First-principles data

With EAM (force field), we obtain for tetragonal MoTa₂ [P4/nmm, tetragonal] a c44 of 94.26 GPa, a Hill-averaged Poisson ratio of 0.331, a longitudinal sound velocity v_l (polycrystalline) of 4.640 km/s, a polycrystalline transverse sound velocity of 2.331 km/s and a θ_D from elastic constants of 302.2 K. Calculations on rhombohedral Hf₂LaNaO₆ [R3, rhombohedral] with SevenNet-l3i5 (machine-learned potential) yield a c44 of 61.18 GPa, a Hill-averaged Poisson ratio of 0.294, a longitudinal sound velocity v_l (polycrystalline) of 5.548 km/s, a polycrystalline transverse sound velocity of 2.997 km/s and a θ_D from elastic constants of 418.0 K. With PET-OMat-S (machine-learned potential), we obtain for TiV2TaC4 [R3m] a c44 of 201.7 GPa, a Hill-averaged Poisson ratio of 0.226, a longitudinal sound velocity v_l (polycrystalline) of 8.092 km/s, a polycrystalline transverse sound velocity of 4.818 km/s and a θ_D from elastic constants of 740.2 K. Calculations on rhombohedral La₂SbTe [R3m, rhombohedral] with PET-MAD-S 1.6 (machine-learned potential) yield a c44 of 31.40 GPa, a Hill-averaged Poisson ratio of 0.297, a longitudinal sound velocity v_l (polycrystalline) of 3.682 km/s, a polycrystalline transverse sound velocity of 1.978 km/s and a θ_D from elastic constants of 200.9 K. With PET-OMat-S (machine-learned potential), we obtain for Ti2MoAl [P4/mmm] a c44 of 53.88 GPa, a Hill-averaged Poisson ratio of 0.309, a longitudinal sound velocity v_l (polycrystalline) of 6.068 km/s, a polycrystalline transverse sound velocity of 3.188 km/s and a θ_D from elastic constants of 419.4 K. Calculations on tetragonal Zn₂HgCdTe₄ [P4̄2m, tetragonal] with Stillinger-Weber (force field) yield a c44 of 19.75 GPa, a largest normal-mode wavenumber at the simulation cell's Brillouin-zone center of 260.9 1/cm, a Hill-averaged Poisson ratio of 0.329, a longitudinal sound velocity v_l (polycrystalline) of 3.353 km/s, a polycrystalline transverse sound velocity of 1.692 km/s and a θ_D from elastic constants of 179.8 K. Calculations on tetragonal Al₂Ir₃Sc [P4/mmm, tetragonal] with PET-MAD-S 1.6 (machine-learned potential) yield a c44 of 115.2 GPa, a Hill-averaged Poisson ratio of 0.275, a longitudinal sound velocity v_l (polycrystalline) of 5.141 km/s, a polycrystalline transverse sound velocity of 2.863 km/s and a θ_D from elastic constants of 388.9 K. Calculations on rhombohedral Sc₂Te₃ [R3̄, rhombohedral] with PET-OMAD-S (machine-learned potential) yield a c44 of 30.39 GPa, a Hill-averaged Poisson ratio of 0.212, a longitudinal sound velocity v_l (polycrystalline) of 3.672 km/s, a polycrystalline transverse sound velocity of 2.219 km/s and a θ_D from elastic constants of 237.9 K. With PET-OMAD-S (machine-learned potential), we obtain for tetragonal GaAgZn₂Ba [I4mm, tetragonal] a c44 of 19.06 GPa, a largest normal-mode wavenumber at the simulation cell's Brillouin-zone center of 174.0 1/cm, an energy of mixing ΔE_mix (reference states: BaZn₃Ga and BaAg₃Ga, both in space group I4mm) of -2.859 meV atom⁻¹, a Hill-averaged Poisson ratio of 0.364, a longitudinal sound velocity v_l (polycrystalline) of 3.271 km/s and a polycrystalline transverse sound velocity of 1.514 km/s. Calculations on rhombohedral Al₃InMg₂O₈ [R3̄m, rhombohedral] with PET-OMat-S (machine-learned potential) yield a c44 of 47.94 GPa, a Hill-averaged Poisson ratio of 0.319, a longitudinal sound velocity v_l (polycrystalline) of 7.763 km/s, a polycrystalline transverse sound velocity of 4.006 km/s and a θ_D from elastic constants of 607.5 K. Calculations on rhombohedral Hg₅SSe₃Te [R3m, rhombohedral] with DFT-PBEsol yield a c44 of 12.09 GPa, a Hill-averaged Poisson ratio of 0.372, a longitudinal sound velocity v_l (polycrystalline) of 2.938 km/s, a polycrystalline transverse sound velocity of 1.327 km/s and a θ_D from elastic constants of 144.7 K. With PET-OMat-S (machine-learned potential), we obtain for hexagonal SnRuZr [P6̄2m, hexagonal] a c44 of 85.82 GPa, a Hill-averaged Poisson ratio of 0.321, a longitudinal sound velocity v_l (polycrystalline) of 5.020 km/s, a polycrystalline transverse sound velocity of 2.580 km/s and a θ_D from elastic constants of 322.1 K. Calculations on tetragonal Ag₂BeGeS₄ [I4̄, tetragonal] with PET-MAD-S 1.6 (machine-learned potential) yield a c44 of 25.46 GPa, a Hill-averaged Poisson ratio of 0.345, a longitudinal sound velocity v_l (polycrystalline) of 4.579 km/s, a polycrystalline transverse sound velocity of 2.229 km/s and a θ_D from elastic constants of 275.5 K. Calculations on rhombohedral Ti₃Te₂Se [R32, rhombohedral] with DFT-PBEsol yield a c44 of 109.5 GPa, a Hill-averaged Poisson ratio of 0.225, a longitudinal sound velocity v_l (polycrystalline) of 5.433 km/s, a polycrystalline transverse sound velocity of 3.236 km/s and a θ_D from elastic constants of 398.7 K. Calculations on tetragonal Sn₃Mn₄Ca₄Ge [I4mm, tetragonal] with DFT-r2SCAN (remark: not the ground state; doubtful) yield a c44 of 33.29 GPa, a Hill-averaged Poisson ratio of 0.243, a longitudinal sound velocity v_l (polycrystalline) of 4.449 km/s, a polycrystalline transverse sound velocity of 2.593 km/s and a θ_D from elastic constants of 294.0 K. Calculations on tetragonal Ga₃RhSr [I4mm, tetragonal] with SevenNet-l3i5 (machine-learned potential) yield a c44 of 16.27 GPa, a Hill-averaged Poisson ratio of 0.394, a longitudinal sound velocity v_l (polycrystalline) of 3.623 km/s, a polycrystalline transverse sound velocity of 1.516 km/s and a θ_D from elastic constants of 184.5 K. With MACE-MPA-0 (machine-learned potential), we obtain for hexagonal Al₃NiPtPdZr₃ [P6̄, hexagonal] a c44 of 72.59 GPa, a Hill-averaged Poisson ratio of 0.360, a longitudinal sound velocity v_l (polycrystalline) of 4.956 km/s, a polycrystalline transverse sound velocity of 2.316 km/s and a θ_D from elastic constants of 300.2 K. With AM05, we obtain for NaMgRhH6 [F-43m] a c44 of 33.35 GPa, a Hill-averaged Poisson ratio of 0.229, a longitudinal sound velocity v_l (polycrystalline) of 5.408 km/s, a polycrystalline transverse sound velocity of 3.205 km/s and a θ_D from elastic constants of 514.4 K. Calculations on rhombohedral Pb₃BeSTe₃ [R3m, rhombohedral] with PET-OMat-S (machine-learned potential) yield a c44 of 3.99 GPa, a Hill-averaged Poisson ratio of 0.384, a longitudinal sound velocity v_l (polycrystalline) of 2.502 km/s, a polycrystalline transverse sound velocity of 1.086 km/s and a θ_D from elastic constants of 111.6 K. Calculations on Pb5SSe4 [I4/mmm] with MACE-MPA-0 (machine-learned potential) yield a c44 of 14.29 GPa, a Hill-averaged Poisson ratio of 0.286, a longitudinal sound velocity v_l (polycrystalline) of 3.089 km/s, a polycrystalline transverse sound velocity of 1.689 km/s and a θ_D from elastic constants of 181.2 K. Calculations on tetragonal AlW₂V₃ [P4/mmm, tetragonal] with PET-OMat-S (machine-learned potential) yield a c44 of 68.06 GPa, a Hill-averaged Poisson ratio of 0.324, a longitudinal sound velocity v_l (polycrystalline) of 5.312 km/s, a polycrystalline transverse sound velocity of 2.708 km/s and a θ_D from elastic constants of 369.1 K. Calculations on TiCuAl3 [I4mm] with DFT-HSE06 yield a c44 of 88.95 GPa, a Hill-averaged Poisson ratio of 0.310, a longitudinal sound velocity v_l (polycrystalline) of 6.388 km/s, a polycrystalline transverse sound velocity of 3.354 km/s and a θ_D from elastic constants of 453.0 K. With PET-MAD-S 1.6 (machine-learned potential), we obtain for hexagonal AlNaAsH [P6₃mc, hexagonal] a c44 of 20.52 GPa, a Hill-averaged Poisson ratio of 0.204, a longitudinal sound velocity v_l (polycrystalline) of 5.091 km/s, a polycrystalline transverse sound velocity of 3.105 km/s and a θ_D from elastic constants of 384.8 K. Calculations on Zn2GeSiSb4 [I-42m] with PET-OMat-S (machine-learned potential) yield a c44 of 33.62 GPa, a Hill-averaged Poisson ratio of 0.293, a longitudinal sound velocity v_l (polycrystalline) of 3.870 km/s, a polycrystalline transverse sound velocity of 2.093 km/s and a θ_D from elastic constants of 226.4 K. Calculations on tetragonal ZnLaSi [I4̄m2, tetragonal] with MACE-MPA-0 (machine-learned potential) yield a c44 of 54.62 GPa, a Hill-averaged Poisson ratio of 0.206, a longitudinal sound velocity v_l (polycrystalline) of 4.893 km/s, a polycrystalline transverse sound velocity of 2.977 km/s and a θ_D from elastic constants of 347.1 K. Calculations on SrRu2GeAs [I4mm] with PET-OMat-S (machine-learned potential) yield a c44 of 49.71 GPa, a Hill-averaged Poisson ratio of 0.209, a longitudinal sound velocity v_l (polycrystalline) of 4.492 km/s, a polycrystalline transverse sound velocity of 2.726 km/s and a θ_D from elastic constants of 332.0 K. With PET-MAD-S 1.6 (machine-learned potential), we obtain for trigonal Ta₂TiSi₂C₅ [P3m1, trigonal] a c44 of 89.62 GPa, a Hill-averaged Poisson ratio of 0.264, a longitudinal sound velocity v_l (polycrystalline) of 7.024 km/s, a polycrystalline transverse sound velocity of 3.979 km/s and a θ_D from elastic constants of 569.7 K. Calculations on tetragonal CuAgTiHf [P4mm, tetragonal] with PET-OMat-S (machine-learned potential) yield a c44 of 78.38 GPa, a Hill-averaged Poisson ratio of 0.291, a longitudinal sound velocity v_l (polycrystalline) of 4.422 km/s, a polycrystalline transverse sound velocity of 2.401 km/s and a θ_D from elastic constants of 310.0 K. Calculations on hexagonal TiK₂H₆ [P6̄2m, hexagonal] with PET-OMat-S+D3(BJ) (machine-learned potential) yield a c44 of 32.09 GPa, a Hill-averaged Poisson ratio of 0.159, a longitudinal sound velocity v_l (polycrystalline) of 6.439 km/s, a polycrystalline transverse sound velocity of 4.101 km/s and a θ_D from elastic constants of 602.2 K. With optB88-vdW, we obtain for B2 PtSc [Pm3̄m, cubic] a c44 of 55.38 GPa, a Hill-averaged Poisson ratio of 0.363, a longitudinal sound velocity v_l (polycrystalline) of 4.245 km/s, a polycrystalline transverse sound velocity of 1.970 km/s and a θ_D from elastic constants of 252.7 K. When it is measured, the Debye temperature is 227 K (CsCl type, calorimetric, extrapolated to 0 K). Calculations on CrSnO2 [P63/mmc] with DFT-PBEsol yield a c44 of 28.53 GPa, a maximum local spin moment of 2.551 μB, a Hill-averaged Poisson ratio of 0.334, a longitudinal sound velocity v_l (polycrystalline) of 5.842 km/s, a polycrystalline transverse sound velocity of 2.918 km/s and a θ_D from elastic constants of 413.4 K. Calculations on trigonal Cu₂MgBaP₂ [P3̄m1, trigonal] with PET-MAD-S 1.6 (machine-learned potential) yield a c44 of 39.98 GPa, a Hill-averaged Poisson ratio of 0.287, a longitudinal sound velocity v_l (polycrystalline) of 4.893 km/s, a polycrystalline transverse sound velocity of 2.676 km/s and a θ_D from elastic constants of 335.5 K.